Q: What does vdW-DF3-opt2 give for InGaS₃ (space group P6₃/mmc, hexagonal)?
A: The elastic modulus C44 is 35.02 GPa, the isotropic Poisson ratio (VRH) is 0.348, the longitudinal acoustic velocity (polycrystalline average) is 4.995 km s⁻¹, the transverse sound velocity vt of the polycrystalline aggregate is 2.413 km s⁻¹ and the elastic-constant Debye temperature TD is 291.0 K.

Task: estimate the PET-OMat-S (machine-learned potential) result for TiNbSnC (space group P-6m2, hexagonal).
Answer: elastic modulus C44 99.98 GPa, isotropic Poisson ratio (VRH) 0.251, longitudinal acoustic velocity (polycrystalline average) 6.003 km s⁻¹, transverse sound velocity vt of the polycrystalline aggregate 3.460 km s⁻¹ and elastic-constant Debye temperature TD 458.7 K